{"compound": "Al4In8SbAs11", "space_group": "Cm, No. 8", "method": "r2SCAN+rVV10", "mass per unit volume [g/cm^3]": 5.12, "cohesion energy [eV/atom]": 3.44}
{"compound": "CuCa5O6", "space_group": "C2/m, No. 12", "system": "(131) surface plane", "method": "r2SCAN+U+rVV10", "surface energy per unit area [J m-2]": 0.85}